Computed values

According to PBEsol on HSE06 geometries, interstitial N in 4H-SiC in P63mc (4H polytype, charge 0, spin 1/2, about Cs symmetry, nucleus: Si with 4 C at 1.87 to 1.89 Å, 3.09 Å from the atom with the most spin) has an atomic spin population (Voronoi partitioning) of 0.002 electrons.
At the r²SCAN on HSE06 geometries level, Co replacing Hf (Co_Hf) in m-HfO2 (charge -2, spin 3/2, about C1 symmetry, nucleus: Co with 6 O at 2.06 to 2.29 Å, part of the defect and with the most spin) shows an atomic spin population (Voronoi partitioning) of 2.705 electrons.
According to r²SCAN on HSE06 geometries, the C-C pair (C_Si–C_N) in β-Si3N4 in #176 (charge +2, spin 1/2, on the N site with 3 Si at a mean 1.73 Å, about Cs symmetry, nucleus: Si with 4 N at 1.71 to 1.74 Å, 2.78 Å from the atom with the most spin, mean of 2 alike) has an atomic spin population (Voronoi partitioning) of 0.022 electrons.
According to hybrid DFT (HSE06), Sn on Si's site next to interstitial Fe in diamond cubic Si in Fd-3m (charge +1, spin 3/2, about C2v symmetry, nucleus: Si with 4 Si at 2.35 to 2.39 Å and 1 Fe at 2.79 Å, 2.79 Å from the atom with the most spin) has an atomic spin population (Voronoi partitioning) of -0.020 electrons, a site-projected net spin of s character (PAW sphere) of 0.001 electrons, a p-projected spin magnetization within the atom's PAW sphere of -0.012 electrons and an integrated d spin density inside the atomic PAW sphere of 0.002 electrons.
According to PBEsol on HSE06 geometries, vanadium replacing Si in α-quartz SiO2 in #154 (charge 0, spin 1/2, about C2 symmetry, nucleus: Si with 4 O at 1.61 to 1.62 Å, 3.14 Å from the atom with the most spin, mean of 2 alike) has an atomic spin population (Voronoi partitioning) of 0.004 electrons.
According to PBEsol on HSE06 geometries, the vacancy-vacancy pair (V_O–V_O) in HfSiO4 in #141 (charge +1, spin 1/2, about C2v symmetry, nucleus: Si with 2 O at 1.66 Å, with the most spin) has an atomic spin population (Voronoi partitioning) of 0.365 electrons.
At the DD-PBE0 on HSE06 geometries level, the vacancy-vacancy pair (V_Si–V_Ge) in zinc blende Si0.5Ge0.5 (an ordered alloy, charge -3, spin 1/2, about C1 symmetry, nucleus: Si with 3 Ge at 2.48 to 2.60 Å and 1 Si at 2.80 Å, 4.29 Å from the atom with the most spin) (remark: sensitive to the k-mesh) shows an atomic spin population (Voronoi partitioning) of 0.000 electrons.
According to hybrid DFT (HSE06), antisite Ga on the As sublattice (Ga_As) in ZB GaAs (charge -1, spin 1/2, about C3v symmetry, nucleus: Ga with 4 Ga at 2.38 to 2.55 Å, part of the defect and with the most spin) has an atomic spin population (Voronoi partitioning) of 0.235 electrons, a p-projected spin magnetization within the atom's PAW sphere of 0.197 electrons and an integrated d spin density inside the atomic PAW sphere of 0.012 electrons.
At the DD-PBE0 on HSE06 geometries level, the H-N pair (H_i–N_O) in monoclinic ZrO2 in #14 (charge -1, spin 1/2, on the O site with 3 Zr at a mean 2.09 Å, about C1 symmetry, nucleus: Zr with 7 O at 2.05 to 2.30 Å, 5.77 Å from the atom with the most spin) (remark: this charge is never the stable one) shows an atomic spin population (Voronoi partitioning) of 0.010 electrons.
According to PBEsol on HSE06 geometries, a single vacancy (V_Ge) in diamond-cubic Ge in #227 (at the measured lattice, charge -2, spin 1, about C3v symmetry, nucleus: Ge with 4 Ge at 2.45 to 2.47 Å, 4.27 Å from the atom with the most spin, mean of 6 alike) (remark: the ground state is unsure; probably depends on the cell's size; sensitive to the k-mesh) has an atomic spin population (Voronoi partitioning) of 0.031 electrons.